First-principles data

* BeGa2SiAs4 (space group I-4): r2SCAN ε_misfit on Si(001) (best match with symmetry retained) 1.0 %, minimal coincident interface area (MCIA) with Si(001) at 2% tolerance 30 Å², in-plane strain for the best simple symmetry-conserving match to the silicon (001) substrate 1.0 %, in-plane strain for the best simple epitaxial match to the silicon (001) substrate 1.0 %
* Sr2Al2SiO7 (space group P-421m): r2SCAN ε_misfit on Si(001) (best match with symmetry retained) 0.7 %, minimal coincident interface area (MCIA) with Si(001) at 2% tolerance 59 Å², in-plane strain for the best simple symmetry-conserving match to the silicon (001) substrate 0.7 %, in-plane strain for the best simple epitaxial match to the silicon (001) substrate 0.7 %